Calculated properties

a single Cl adatom on Au(100) by r2SCAN+rVV10 → nearest-neighbor Au distance at the saddle point of the minimum-barrier hop 2.49 Å, elevation above the unadsorbed surface's outermost atom at the activated state of the easiest hop 1.84 Å, atoms-in-molecules (AIM) charge at the saddle point of the minimum-barrier hop -0.46 e, magnitude of the adatom's Hirshfeld spin moment at the transition state of the lowest-barrier hop 0.00 Bohr magnetons